[r²SCAN] amorphous In-Ga-Zn oxide (In:Ga:Zn = 2:1:2), O atom (bonded to 3 In; to 3 In and 1 Ga without the defect; 2.88 Å from the defect) at an O vacancy holding one H (charge +1; as H on metal; the missing O was bonded to 2 In and 2 Zn; nearest metals In at 2.1 Å, In at 2.3 Å, Zn at 2.5 Å, Zn at 3.1 Å and In at 3.7 Å) (remark: such values missed their lab check; a learned potential made the glass; the sign means little, as η is near 1): ¹⁷O QCC (C_Q) = 3.44 MHz, quadrupolar asymmetry = 0.94
[LAK on r2SCAN geometries] amorphous indium gallium zinc oxide with an atomic ratio of In:Ga:Zn = 2:2:1, O atom (bonded to 2 In and 2 Ga; to 1 In and 2 Ga without the defect; 3.65 Å from the defect) at interstitial H (charge -1; as H on metal; nearest metals Zn at 1.7 Å, Ga at 1.7 Å, Ga at 3.1 Å, Ga at 3.4 Å and Zn at 3.5 Å) (remark: such values missed their lab check; a learned potential made the glass; usually not the lowest form at this charge): ¹⁷O QCC (C_Q) = -1.67 MHz
[LAK on r2SCAN geometries] amorphous In-Ga oxide (In:Ga = 1:1), O atom (bonded to 1 In and 2 Ga; 3.96 Å from the defect) at interstitial H (charge +1; as a hydroxyl; nearest metals Ga at 2.4 Å, In at 2.6 Å, Ga at 2.9 Å, In at 3.0 Å and In at 3.2 Å) (remark: such values missed their lab check; a learned potential made the glass): ¹⁷O QCC (C_Q) = 4.59 MHz
[HSE06 on r2SCAN geometries] amorphous indium gallium zinc oxide with an atomic ratio of In:Ga:Zn = 2:1:3, O atom (bonded to 1 In and 3 Zn at 1.94 to 2.13 Å), sample 2, generated by quenching, no defect introduced (remark: such values missed their lab check; a learned potential made the glass): ¹⁷O QCC (C_Q) = 1.79 MHz
[r²SCAN] InGaZnO₄ (amorphous, quench rate = 3 K/ps), O atom (bonded to 2 In, 1 Ga and 1 Zn; to 1 In, 1 Ga and 1 Zn without the defect; 3.32 Å from the defect) at an O vacancy holding one H (charge -1; as H on metal; the missing O was bonded to 2 In and 1 Zn; nearest metals Zn at 1.4 Å, Ga at 1.5 Å, In at 2.4 Å, Zn at 2.9 Å and Zn at 3.5 Å) (remark: such values missed their lab check; a learned potential made the glass; metals trap two of the electrons, and in HSE06 such forms are almost never as stable as charge +1; the sign means little, as η is near 1): ¹⁷O QCC (C_Q) = 2.22 MHz, quadrupolar asymmetry = 0.97
[HSE06 on r2SCAN geometries] amorphous indium gallium oxide with an atomic In:Ga ratio of 3:1, O atom (bonded to 2 In and 2 Ga; 2.97 Å from the defect) at an O vacancy holding two H (charge 0; as two H on metals; the missing O was bonded to 1 In and 2 Ga; nearest metals Ga at 1.8 Å, In at 2.2 Å, Ga at 2.5 Å, Ga at 2.9 Å and Ga at 3.5 Å) (remark: such values missed their lab check; a learned potential made the glass): ¹⁷O QCC (C_Q) = 4.62 MHz
[r²SCAN] amorphous In-Ga-Zn oxide (In:Ga:Zn = 3:1:2), O atom (bonded to 2 Ga and 1 Zn; 2.79 Å from the defect) at interstitial H (charge +1; as a hydroxyl; nearest metals Zn at 2.2 Å, Ga at 2.5 Å, Ga at 2.8 Å, Zn at 2.8 Å and In at 3.0 Å) (remark: such values missed their lab check; a learned potential made the glass): ¹⁷O QCC (C_Q) = 4.07 MHz, quadrupolar asymmetry = 0.70
[r²SCAN] amorphous indium gallium zinc oxide with an atomic ratio of In:Ga:Zn = 5:1:3, O atom (bonded to 3 In and 1 Zn; 3.70 Å from the defect) at interstitial H (charge +1; as a hydroxyl; nearest metals In at 2.3 Å, In at 2.5 Å, In at 2.6 Å, Ga at 2.6 Å and In at 3.2 Å) (remark: such values missed their lab check; a learned potential made the glass): ¹⁷O QCC (C_Q) = 1.71 MHz, quadrupolar asymmetry = 0.37
[r²SCAN] amorphous indium gallium zinc oxide with an atomic ratio of In:Ga:Zn = 4:1:1, O atom (bonded to 4 In at 2.11 to 2.33 Å), sample 3, generated by quenching, no defect introduced (remark: such values missed their lab check; a learned potential made the glass): ¹⁷O QCC (C_Q) = -1.78 MHz, quadrupolar asymmetry = 0.60
[HSE06 on r2SCAN geometries] amorphous indium zinc oxide with an atomic In:Zn ratio of 1:2, O atom (bonded to 2 In and 2 Zn; 3.57 Å from the defect) at an O vacancy (charge 0; the missing O was bonded to 2 In and 2 Zn; nearest metals In at 1.5 Å, Zn at 1.9 Å, In at 2.6 Å, Zn at 3.0 Å and Zn at 3.0 Å) (remark: such values missed their lab check; a learned potential made the glass): ¹⁷O QCC (C_Q) = -2.73 MHz
[LAK on r2SCAN geometries] amorphous indium gallium zinc oxide with an atomic ratio of In:Ga:Zn = 4:2:3, O atom (bonded to 1 In and 2 Ga at 1.84 to 2.10 Å), sample 5, generated by quenching, no defect introduced (remark: such values missed their lab check; a learned potential made the glass): ¹⁷O QCC (C_Q) = 4.55 MHz
[r²SCAN] amorphous indium gallium zinc oxide with an atomic ratio of In:Ga:Zn = 1:1:4, O atom (bonded to 1 Ga and 3 Zn; 2.62 Å from the defect) at an O vacancy (charge 0; the missing O was bonded to 1 Ga and 3 Zn; nearest metals Zn at 1.5 Å, Ga at 1.6 Å, Zn at 2.2 Å, Zn at 2.6 Å and Zn at 2.8 Å) (remark: such values missed their lab check; a learned potential made the glass; includes a lasting rearrangement of the glass): ¹⁷O QCC (C_Q) = -3.71 MHz, quadrupolar asymmetry = 0.66
[r²SCAN] amorphous indium gallium zinc oxide with an atomic ratio of In:Ga:Zn = 10:1:1, O atom (bonded to 3 In and 1 Zn; 2.83 Å from the defect) at an O vacancy (charge +2; the missing O was bonded to 2 In and 1 Zn; nearest metals In at 2.1 Å, Zn at 2.2 Å, In at 2.6 Å, In at 3.3 Å and In at 3.4 Å) (remark: such values missed their lab check; a learned potential made the glass): ¹⁷O QCC (C_Q) = 1.57 MHz, quadrupolar asymmetry = 0.26
[LAK on r2SCAN geometries] amorphous gallium zinc oxide with an atomic Ga:Zn ratio of 2:1, O atom (bonded to 2 Ga and 1 Zn; 3.03 Å from the defect) at an O vacancy holding two H (charge +2; as one H on metal and a hydroxyl; the missing O was bonded to 3 Ga; nearest metals Ga at 1.6 Å, Ga at 2.0 Å, Ga at 2.3 Å, Zn at 3.1 Å and Ga at 3.2 Å) (remark: such values missed their lab check; a learned potential made the glass; the sign means little, as η is near 1): ¹⁷O QCC (C_Q) = -4.33 MHz
[LAK on r2SCAN geometries] amorphous In-Ga-Zn oxide (In:Ga:Zn = 3:1:1), O atom (bonded to 1 In, 1 Ga and 2 Zn at 1.90 to 2.16 Å), defect-free, quenched sample 1 (remark: such values missed their lab check; a learned potential made the glass): ¹⁷O QCC (C_Q) = 1.38 MHz
[r²SCAN] amorphous indium gallium zinc oxide with an atomic ratio of In:Ga:Zn = 1:3:2, O atom (bonded to 1 In and 2 Ga at 1.85 to 2.22 Å), sample 2, generated by quenching, no defect introduced (remark: such values missed their lab check; a learned potential made the glass): ¹⁷O QCC (C_Q) = 4.93 MHz, quadrupolar asymmetry = 0.74
[r²SCAN] amorphous indium gallium zinc oxide with an atomic ratio of In:Ga:Zn = 5:1:6, O atom (bonded to 4 Zn; 3.72 Å from the defect) at interstitial H (charge +1; as a hydroxyl; nearest metals Zn at 2.5 Å, Zn at 2.6 Å, In at 2.7 Å, In at 3.0 Å and Zn at 3.3 Å) (remark: such values missed their lab check; a learned potential made the glass; the sign means little, as η is near 1): ¹⁷O QCC (C_Q) = -1.52 MHz, quadrupolar asymmetry = 0.97
[HSE06 on r2SCAN geometries] amorphous indium gallium zinc oxide with an atomic ratio of In:Ga:Zn = 2:1:1, O atom (bonded to 3 In; 3.36 Å from the defect) at interstitial H (charge +1; as a hydroxyl; nearest metals In at 2.6 Å, Ga at 2.6 Å, In at 2.6 Å, Ga at 2.6 Å and In at 2.9 Å) (remark: such values missed their lab check; a learned potential made the glass; includes a lasting rearrangement of the glass): ¹⁷O QCC (C_Q) = 6.22 MHz
[r²SCAN] amorphous gallium zinc oxide with an atomic Ga:Zn ratio of 5:1, O atom (bonded to 3 Ga; 3.05 Å from the defect) (the lower in coupling of 2 such) at an O vacancy holding one H (charge +1; as H on metal; the missing O was bonded to 2 Ga and 2 Zn; nearest metals Ga at 1.9 Å, Zn at 2.0 Å, Zn at 2.3 Å, Ga at 2.4 Å and Ga at 3.2 Å) (remark: such values missed their lab check; a learned potential made the glass; the sign means little, as η is near 1): ¹⁷O QCC (C_Q) = -5.44 MHz, quadrupolar asymmetry = 0.98
[LAK on r2SCAN geometries] amorphous indium gallium oxide with an atomic In:Ga ratio of 1:5, O atom (bonded to 1 In and 2 Ga; 2.27 Å from the defect) at interstitial H (charge +1; as a hydroxyl; nearest metals Ga at 2.5 Å, Ga at 2.5 Å, Ga at 2.7 Å, Ga at 2.8 Å and Ga at 3.1 Å) (remark: such values missed their lab check; a learned potential made the glass): ¹⁷O QCC (C_Q) = 4.36 MHz
[LAK on r2SCAN geometries] amorphous indium gallium zinc oxide with an atomic ratio of In:Ga:Zn = 1:1:2, O atom (bonded to 3 In and 1 Zn; 2.73 Å from the defect) at interstitial H (charge -1; as H on metal; nearest metals Zn at 1.7 Å, In at 1.9 Å, Zn at 2.7 Å, Ga at 2.9 Å and Zn at 3.4 Å) (remark: such values missed their lab check; a learned potential made the glass; usually not the lowest form at this charge; includes a lasting rearrangement of the glass): ¹⁷O QCC (C_Q) = -1.36 MHz
[r²SCAN] non-crystalline In₂O₃, O atom (bonded to 4 In; 3.02 Å from the defect) at an O vacancy holding one H (charge +1; as H on metal; the missing O was bonded to 3 In; nearest metals In at 1.6 Å, In at 2.2 Å, In at 2.4 Å, In at 3.1 Å and In at 3.8 Å) (remark: such values missed their lab check; a learned potential made the glass; includes a lasting rearrangement of the glass): ¹⁷O QCC (C_Q) = 2.07 MHz, quadrupolar asymmetry = 0.57
[LAK on r2SCAN geometries] amorphous indium gallium zinc oxide with an atomic ratio of In:Ga:Zn = 1:4:1, O atom (bonded to 3 Ga at 1.88 to 2.02 Å), sample 1, generated by quenching, no defect introduced (remark: such values missed their lab check; a learned potential made the glass): ¹⁷O QCC (C_Q) = 4.21 MHz
[r²SCAN] amorphous In-Ga-Zn oxide (In:Ga:Zn = 1:2:1), O atom (bonded to 2 In and 2 Ga; 3.96 Å from the defect) at interstitial H (charge -1; as a hydroxyl; nearest metals Ga at 2.4 Å, In at 2.5 Å, Ga at 2.8 Å, Ga at 2.9 Å and In at 3.0 Å) (remark: such values missed their lab check; a learned potential made the glass; it may ionize in a larger cell; metals trap two of the electrons, and in HSE06 such forms are almost never as stable as charge +1; includes a lasting rearrangement of the glass): ¹⁷O QCC (C_Q) = 3.23 MHz, quadrupolar asymmetry = 0.44